First-principles data

1. InGaZnO4 (amorphous, low density, 5.53 g/cm³), O atom (bonded to 4 In; 3.28 Å from the defect) at an O vacancy holding one H (charge +1; as H on metal; the missing O was bonded to 2 In, 1 Ga and 1 Zn; nearest metals Ga at 1.7 Å, Zn at 2.0 Å, In at 2.6 Å, In at 2.9 Å and Ga at 3.2 Å): HSE06 on r²SCAN geometries (remark: such values missed their lab check; a learned potential made the glass) nuclear quadrupole coupling constant C_Q of ¹⁷O 2.85 MHz